Computed values

Formula & Symmetry & System & Method & Result \\
\hline
(100) Co2 Si2 Zr1 surface & I4/mmm & 3.7 Å film & PBEsol & surface energy per unit area 2.65 J/m2 \\
C1 In2 O1 & P3m1 & - & PBE & electronic density of states near the Fermi level (within about 0.2 eV) 0.201 states/eV per atom; VRH shear modulus G 32.49 GPa; polycrystalline Young's modulus (Hill) 87.59 GPa; elastic modulus C$_{11}$ 149.8 GPa; elastic modulus C$_{12}$ 96.87 GPa; elastic modulus C$_{13}$ 66.62 GPa \\